{"compound": "gallium nitride (GaN)", "system": "Re incorporated on the Ga sublattice, charge +1, spin 1/2, about Cs symmetry, nucleus: Ga with 4 N at 1.94 to 1.97 Å, 3.34 Å from the atom with the most spin", "method": "HSE06", "remark": "the isotropic part lacks core polarization", "⁶⁹Ga isotropic hyperfine coupling [MHz]": -7.69, "Ga-69 dipolar hyperfine constant A_dip (A∥ = A_iso + 2A_dip) [MHz]": -0.43}